Calculations on Al₃Cu₄Ga₃Sc₂ [P6/mmm] (2 + 2 superlattice) with PBEsol yield a N(E) within ~0.4 eV of EF of 0.315 states/eV per atom.